Computed values

Formula	Symmetry	Theory	Result
Fe₃GeC	#63	r2SCAN	field gradient Vzz (Ge) 8.38 ×10²¹ V/m²; field gradient's asymmetry (Ge) 0.77; quadrupole coupling size (Ge) 39.7 MHz; highest NQR line (Ge) 6.29 MHz; field gradient Vzz (C) -0.72 ×10²¹ V/m²; field gradient's asymmetry (C) 0.45
GaFe₄V	#12	r2SCAN	field gradient Vzz (V) 1.29 ×10²¹ V/m²; field gradient's asymmetry (V) 0.22; quadrupole coupling size (V) 1.62 MHz; highest NQR line (V) 0.344 MHz; field gradient Vzz (Ga) 3.76 ×10²¹ V/m²; field gradient's asymmetry (Ga) 0.27
Mo₂WV₅	#55	r2SCAN	field gradient Vzz (W) 8.16 ×10²¹ V/m²; field gradient's asymmetry (W) 0.79; field gradient Vzz (Mo) -5.95 ×10²¹ V/m²; field gradient's asymmetry (Mo) 0.74; quadrupole coupling size (Mo) 3.16 MHz; highest NQR line (Mo) 0.873 MHz
Cu₃BiSe₃	#148	r2SCAN	field gradient Vzz (Bi) 7.35 ×10²¹ V/m²; field gradient's asymmetry (Bi) 0.00; quadrupole coupling size (Bi) 75.0 MHz; highest NQR line (Bi) 12.5 MHz; field gradient Vzz (Cu) -2.71 ×10²¹ V/m²; field gradient's asymmetry (Cu) 0.90
CuNi₂Fe₂	#12	r2SCAN	field gradient Vzz (Cu) 1.15 ×10²¹ V/m²; field gradient's asymmetry (Cu) 0.60; quadrupole coupling size (Cu) 6.13 MHz; highest NQR line (Cu) 3.24 MHz
RbBi2CuBr8	P-1	r2SCAN+rVV10	field gradient Vzz (Rb) 4.44 ×10²¹ V/m²; field gradient's asymmetry (Rb) 0.26; quadrupole coupling size (Rb) 14.3 MHz; highest NQR line (Rb) 7.24 MHz; field gradient Vzz (Bi) -30.5 ×10²¹ V/m²; field gradient's asymmetry (Bi) 0.17
In₂CuPd₄Sr	#166	r2SCAN	field gradient Vzz (Sr) -5.77 ×10²¹ V/m²; field gradient's asymmetry (Sr) 0.00; quadrupole coupling size (Sr) 42.6 MHz; highest NQR line (Sr) 7.10 MHz; field gradient Vzz (Cu) -1.61 ×10²¹ V/m²; field gradient's asymmetry (Cu) 0.00
Al₄PtY	#63	r2SCAN	field gradient Vzz (Y) 6.16 ×10²¹ V/m²; field gradient's asymmetry (Y) 0.27